HgZnSeTe (space group Pmn2_1) | r2SCAN-L (remark: doubtful: it includes the strain energy of another functional's geometry) | energy of formation -0.39 eV per atom
ZrNb3Ru (space group R3m) | MS-PBEl (remark: doubtful: it includes the strain energy of another functional's geometry) | energy of formation -0.14 eV per atom
InTeS2 (space group R-3m) | HSE06 (remark: doubtful: it includes the strain energy of another functional's geometry) | energy of formation -0.29 eV per atom
Zr2RhNi6 (space group C2/m) | BEEF-vdW (remark: doubtful: it includes the strain energy of another functional's geometry) | energy of formation -0.42 eV per atom
WIr5Al4 (space group P4/mmm) | MACE-MPA-0 (machine-learned potential) | energy of formation -0.80 eV per atom
TiPt2CuAl2 (space group P2/m) | r2SCAN | energy of formation -0.54 eV per atom
VPd (space group P4/mmm) | HSE06 (remark: doubtful: it includes the strain energy of another functional's geometry) | energy of formation -0.23 eV per atom
Sc4STe5 (space group C2/m) | PBEsol | energy of formation -1.28 eV per atom
Cs2Hg3Ge2S8 (space group P-1) | PBEsol | energy of formation -0.58 eV per atom
SnSTe (space group P2_1/c) | LAK (remark: doubtful: it includes the strain energy of another functional's geometry) | energy of formation -0.28 eV per atom
Cd2Zn4S2TeSe3 (space group C2) | r2SCAN+SOC (remark: doubtful: it includes the strain energy of another functional's geometry) | energy of formation -0.62 eV per atom
TiV4Pt5 (space group P4/mmm) | r2SCAN+D3(BJ) (remark: doubtful: it includes the strain energy of another functional's geometry) | energy of formation -0.68 eV per atom
Ba2AgSn2 (space group C2/m) | PBEsol | energy of formation -0.60 eV per atom
Zn6Se5Te (space group P31m) | LDA (remark: doubtful: it includes the strain energy of another functional's geometry) | energy of formation -0.59 eV per atom
Hf3Zr3Zn2O2 (space group Cm) | HSE06 | energy of formation -1.21 eV per atom
Mg2Zn2CdSe4Te (space group Cm) | r2SCAN (remark: doubtful: it includes the strain energy of another functional's geometry) | energy of formation -0.95 eV per atom